Computed values

Y2RuIn3 [P63/mmc], neutral Ru interstitial, 36-atom host supercell by SG4 -> D(E) averaged from about 0.4 eV below to about 0.4 eV above EF 0.603 states/eV per atom
LaAl [Cmcm], Cd substituting for Al (4-fold site), 6.25% Cd by DFT-HSE06 -> D(E) averaged from about 0.4 eV below to about 0.4 eV above EF 0.473 states/eV per atom
Au12AgIn3 [Amm2], neutral Au-on-In antisite (site 2 of 2), 32-atom cell by HSE12s -> D(E) averaged from about 0.4 eV below to about 0.4 eV above EF 0.249 states/eV per atom
Mg6VFeO8 [P4/mmm], neutral Mg vacancy (site 3 of 3), 32-atom cell by BLYP -> D(E) averaged from about 0.4 eV below to about 0.4 eV above EF 0.367 states/eV per atom, spin polarization near the Fermi level 5.14 %, total magnetization of the cell 12.1 Bohr magnetons, highest spin moment of any atom 3.487 Bohr magnetons
Hf3N [P6322] by rMS-RPBEl -> D(E) averaged from about 0.4 eV below to about 0.4 eV above EF 0.513 states/eV per atom
NiNb2S6 [C2/m], neutral S monovacancy (next to 2 Nb and 1 Ni), 27-atom host supercell by DFT-HSE06 -> D(E) averaged from about 0.4 eV below to about 0.4 eV above EF 0.150 states/eV per atom
Ba4SrCa3 [P4/mmm], Zr-on-Sr substitution, 1 out of 4 by DFT-r2SCAN -> D(E) averaged from about 0.4 eV below to about 0.4 eV above EF 1.529 states/eV per atom
Ba2ScPd4Sb3 [P-4m2], Bi substituting for Sb (5-fold site), 16.7% Bi by AM05 -> D(E) averaged from about 0.4 eV below to about 0.4 eV above EF 0.580 states/eV per atom
NbVS4 [C2/m] by rVV10 -> D(E) averaged from about 0.4 eV below to about 0.4 eV above EF 0.482 states/eV per atom, spin polarization near the Fermi level -28.59 %, highest spin moment of any atom 0.975 Bohr magnetons, energy relative to the composition-weighted average of NbS2 and VS2 in their P63/mmc forms 11.22 meV atom⁻¹
NbVMo6 [Amm2] by HSE12s -> D(E) averaged from about 0.4 eV below to about 0.4 eV above EF 0.409 states/eV per atom
YLu2AlN [P4/mmm] by DFT (LDA) -> D(E) averaged from about 0.4 eV below to about 0.4 eV above EF 0.365 states/eV per atom
Sc5SiTe5 [P-1] by DFT-PBEsol -> D(E) averaged from about 0.4 eV below to about 0.4 eV above EF 0.297 states/eV per atom
Ag4Sn2Se5 [P-1], S-on-Se substitution (next to 6 Sn), 1 out of 15 by DFT-r2SCAN -> D(E) averaged from about 0.4 eV below to about 0.4 eV above EF 0.463 states/eV per atom
Lu5Tl3 [P63/mcm], neutral O interstitial defect, 32-atom host supercell by AM05 -> D(E) averaged from about 0.4 eV below to about 0.4 eV above EF 0.883 states/eV per atom
Y3Pd4Ga4 [C2/m], Sn-on-Ga substitution, 1 out of 12 by DFT-PBEsol -> D(E) averaged from about 0.4 eV below to about 0.4 eV above EF 0.552 states/eV per atom
LiIrBi2O6 [R3] by DFT-r2SCAN -> D(E) averaged from about 0.4 eV below to about 0.4 eV above EF 0.444 states/eV per atom